Calculated properties

| Compound | System | Method | d_min(Ti-Ti) in the cluster [Å] | d_min(Ag_surf) [Å] | Σq_Bader over the cluster atoms [e] | Hirshfeld-partitioned net spin moment on the supported cluster [μB] | Energy to detach the cluster from the support with its shape held frozen (positive if bound) [eV] |
|---|---|---|---|---|---|---|---|
| Ti3 cluster on Ag(111) | lowest-energy flat-lying configuration | r2SCAN+rVV10 | 2.46 | 2.74 | 1.71 | 4.8 | 6.32 |